crystal & symmetry & method & average volume per atom [Å3/atom] \\
\hline
Na$_{3}$BiS$_{4}$ & I$\bar{4}$3m, no. 217 & r²SCAN & 23.4 \\